First-principles data

* Mg4RuPtGe2 (P-6m2): r²SCAN Im ε<sub>inter</sub> at ħω = 3 eV 11, Im ε<sub>inter</sub> at ħω = 5 eV 9.1
* Ti6NbAl5 (Cmmm): r²SCAN (ρλ)_max (worst transport axis) 26.4 ×10⁻¹⁶ Ω m², spin polarization P of the electric current 13 %